First-principles data

GGA-PBEsol gives ScZnAlO<sub>4</sub> in Imma a harmonic average of the effective mass of holes over crystal directions of 0.927 mₑ. GGA-PBE predicts that a (11-20) slab of WCr<sub>2</sub>P<sub>3</sub> in P-6m2 (slab thickness = 6.2 Å) (remark: doubtful) has a density of states within about 0.2 eV of the Fermi energy of 1.010 states/eV per atom. GGA-PBEsol predicts that B2 MgSc has a volume of 23 Å³ per atom. r²SCAN predicts that C substituting for As (next to 1 Sn and 3 Zn) in ZnSnAs2 in R3m (1 in 14) has a cell parameter a of 4.078 Å, a unit-cell parameter c of 20.29 Å, an average distance from the dopant site to its 4 nearest neighbors of 2.041 Å and a ΔV<sub>atom</sub>/V<sub>atom</sub> of -3.862 %. CHGNet 0.3.0 (machine-learned potential) gives a (110) slab of ThCl<sub>4</sub> in I4<sub>1</sub>/amd (slab thickness = 14.9 Å) a γ<sub>surf</sub> of 0.2 J/m². GGA-PBE gives MnAu<sub>2</sub> in I4/mmm a total magnetic moment per atom of 1.3 μB/atom. In the lab, it shows a saturation moment per atom of 1.16 μB (tetragonal, in a saturating field, field-induced ferromagnetic state, extrapolated to infinite field and 0 K, magnetization). PET-OMAD-S (machine-learned potential) gives a (11-20) slab of Hg<sub>2</sub>Zn<sub>2</sub>Se<sub>2</sub>TeS in R3m (slab thickness = 6.4 Å) a γ<sub>surf</sub> of 0.2 J/m². r²SCAN predicts that the (11-20) surface of BaCaGa4P4 in P-3m1 (7.9 Å film) has an E<sub>vac</sub> − E<sub>VBM</sub> of 3.4 eV. mBJ gives ScNbO<sub>4</sub> in I-4m2 (remark: doubtful) an average electron effective mass of 0.62 mₑ. rev-vdW-DF2 gives PbSe in I4/mmm a theoretical energy gap of 0.3 eV. In experiments on PbSe (phase not stated), the band gap is 0.27 eV (bulk). GGA-PBEsol gives a neutral Sb vacancy (site 4 of 7) in Ga4Al3Sb7 in Cm (42-atom cell) a mean radial shift ⟨Δr⟩ of the defect's first neighbours (negative if inward) of -0.432 Å and a maximum host-atom displacement of 0.767 Å. PET-OMAD-S (machine-learned potential) predicts that a neutral carbon vacancy defect (VC) in Sn<sub>3</sub>SiC<sub>4</sub> in P-43m (32-atom supercell, referenced to the pure elements) has an E<sub>f</sub> of 0.4 eV. GGA-PBE predicts that GaAl<sub>4</sub>P<sub>3</sub>As<sub>2</sub> in Imm2 has a bulk elastic modulus of 75 GPa. GGA-PBE gives a neutral manganese vacancy defect (VMn) in L12 MnNi<sub>3</sub> in Pm-3m (supercell of 32 atoms, under manganese-rich conditions) an E<sub>f</sub> of 2.2 eV. MACE-MPA-0 (machine-learned potential) gives a (10-10) slab of VN in P6<sub>3</sub>/mmc (slab thickness = 9.5 Å) a γ<sub>surf</sub> of 1.2 J/m². HSE06@PBE gives a (001) slab of rutile SnO<sub>2</sub> (slab thickness = 4.8 Å) a CBM depth below vacuum of 5.6 eV. In the lab, SnO2 (P42/mnm) shows an electron affinity of 4.9 eV. GGA-PBE gives a (11-20) slab of HfMg in P-6m2 (slab thickness = 4.6 Å) a density of states within about 0.2 eV of the Fermi energy of 1.366 states/eV per atom. GGA-PBEsol gives a (101) slab of LaRu<sub>2</sub>P<sub>2</sub> in I4/mmm (slab thickness = 7.5 Å) a density of states within about 0.2 eV of the Fermi energy of 0.779 states/eV per atom. PBE+D3(BJ) gives a sheet of CdSnS2 in R3m (3 layers) a ⟨d<sub>NN</sub>⟩ of 2.549 Å, a z<sub>max</sub> − z<sub>min</sub> of the atomic positions of 19.94 Å and an average interlayer distance d of 7.549 Å. HSE gives Sc<sub>3</sub>AlN<sub>4</sub> in R-3m a theoretical minimum vertical band gap of 2.663 eV. HSE03 gives CdMg3Zn2Se6 in P3m1 (remark: doubtful: it includes the strain energy of another functional's geometry) an energy relative to the composition-weighted average of CdZn<sub>5</sub>Se<sub>6</sub> and CdMg<sub>5</sub>Se<sub>6</sub> in their P3m1 forms of 8.824 meV/atom. GGA-PBEsol predicts that a gallium dopant on a silicon site (GaSi) (next to 2 Ge and 2 Si) in Si<sub>2</sub>CGe in Pmm2 (1-in-16 replacement) has a density of states within about 0.4 eV of the Fermi energy of 0.207 states/eV per atom. LDA gives WMoSeTe3 in Pm a harmonic average of the effective mass of holes over crystal directions of 1.752 mₑ. PET-OMAD-S (machine-learned potential) predicts that InAlNSb in R3m has a volume of 21 Å³ per atom.